According to RPBE//rev-vdW-DF2, CH3C(C)CH(ads) → CH3CCH(ads) + C(ads) on mixed-terminated (Al/Co) CoAl(110) (remark: not checked against measurements) has an energy change of the surface reaction, each species adsorbed on its own of -0.47 eV. At the optB88-vdW//rev-vdW-DF2 level, the bond scission of adsorbed CH2C(O)CHC(CH2)O that gives CH2C(O)CHC(CH)O* and H* on molybdenum (111) (remark: not checked against measurements) shows an energy change of the surface reaction, each species adsorbed on its own of 0.04 eV. At the rev-vdW-DF2 level, the reaction of adsorbed Al(CH3)3 with adsorbed WCl5 to form adsorbed Al(CH3)3Cl and WCl4 on W(110) (remark: this method puts whole depositions too far uphill; a bond is so stretched that an adsorbate may be little more than its pieces) shows an energy change of the surface reaction, each species adsorbed on its own of -0.93 eV. According to ωB97M-V//r2SCAN+rVV10, the reaction [C5H7O2]* + Hf(NMe2)4 → NMe2* + [C5H7O2]Hf(NMe2)3* (Hf(NMe2)4 = tetrakis(dimethylamido)hafnium) at a full inhibitor layer of acetylacetone (enol) (bound by Hacac + OH* → C5H7O2* + H2O; 3.6 per nm²) on amorphous Al2O3 with 7.2 OH per nm² (1.11 nm² cell) (remark: not checked against measurements; one patch of a glass that a learned potential made; the slab has a lower form) has a ΔE, separated reactants → adsorbed products of 0.04 eV. At the r2SCAN+rVV10//rev-vdW-DF2 level, the reaction SiCl2I* → SiClI* + Cl* on Si-terminated C54-TiSi2(111) (remark: not checked against measurements) shows an energy change of the surface reaction, each species adsorbed on its own of 0.09 eV. At the rev-vdW-DF2 level, the reaction cyclo[CH(SiI)CHCHCHCH]* → cyclo[CH(Si)CHCHCHCH]* + I* on Si-terminated hexagonal MoSi2(10-11) (remark: not checked against measurements; the surface itself rearranges) shows an energy change of the surface reaction, each species adsorbed on its own of -0.53 eV. According to RPBE//rev-vdW-DF2, the reaction Mo((CH3)3CN)2N* → Mo((CH3)3CN)2* + N* on Mo/N-terminated β-Mo2N(001) (remark: this method puts whole depositions too far uphill; the program warned about an electronic state) has an energy change of the surface reaction, each species adsorbed on its own of -0.59 eV. According to r2SCAN+rVV10, the reaction OH* + Hacac → acac* + H2O (Hacac = acetylacetone (enol)) on hydroxylated monoclinic ZrO2(-111) facet bearing 4.5 bridging OH groups per square nanometer (1.33 nm² cell) (remark: not checked against measurements) has a ΔE, separated reactants → adsorbed products of -1.50 eV, a ΔE_r for non-interacting reactants going to non-interacting products of -0.37 eV, an E(separated products) − E(separated reactants), with the surface annealed of -0.52 eV and a product desorption energy of 1.13 eV.